First-principles data

Formula	System	Method	Remark	Indium-115 quadrupolar coupling C_Q [MHz]
InGaZnO<sub>4</sub> (amorphous, quench rate = 3 K/ps)	In atom (bonded to 6 O; 2.77 Å from the defect) at interstitial H (charge -1; as a hydroxyl; nearest metals Zn at 2.2 Å, In at 2.6 Å, Ga at 2.6 Å, In at 2.7 Å and In at 2.8 Å)	HSE06 on r²SCAN geometries	such values missed their lab check, which had only other elements; a learned potential made the glass; metals trap two of the electrons, and in HSE06 such forms are almost never as stable as charge +1; includes a lasting rearrangement of the glass	-145